Simulation summary

Hf2GaO4 (P1, triclinic)
functional: r2SCAN meta-GGA
formation energy: -3.17 eV per atom

NiGaF5 (C2221)
functional: r2SCAN+U
formation energy: -2.64 eV per atom

Pd2Rh (I4/mmm, tetragonal)
functional: r2SCAN meta-GGA
formation energy: 0.01 eV per atom

ZrBi2CaS6 (C2/c, monoclinic)
functional: r2SCAN meta-GGA
formation energy: -1.23 eV per atom

Ga2TaSe5 (P1)
functional: r2SCAN+rVV10
formation energy: -0.74 eV per atom

WFeSi2 (Pbam)
functional: r2SCAN meta-GGA
formation energy: -0.17 eV per atom

CrLu3Pr3SbTe (P-62m, hexagonal)
functional: r2SCAN meta-GGA
formation energy: -0.69 eV per atom

TlLiBr4 (I-4, tetragonal)
functional: r2SCAN+rVV10
formation energy: -0.94 eV per atom

AlOsReTa (F-43m, cubic)
functional: r2SCAN meta-GGA
formation energy: -0.45 eV per atom

MnGeSi2N5 (Cm)
functional: r2SCAN+rVV10
formation energy: -0.77 eV per atom

barium monoferrite (BaFe2O4) (R-3m, rhombohedral)
functional: r2SCAN+U
formation energy: -2.07 eV per atom

Al5Fe2Ge3 (Cmc21, orthorhombic)
functional: r2SCAN meta-GGA
formation energy: 0.01 eV per atom

SrAlO2F (P31c)
functional: r2SCAN meta-GGA
formation energy: -3.46 eV per atom

RuSrO5 (P-1, triclinic)
functional: r2SCAN meta-GGA
formation energy: -1.54 eV per atom

RuTiS3 (C2/m, monoclinic)
functional: r2SCAN+rVV10
formation energy: -0.97 eV per atom

RuSr3O5 (P4/mbm, tetragonal)
functional: r2SCAN meta-GGA
formation energy: -2.48 eV per atom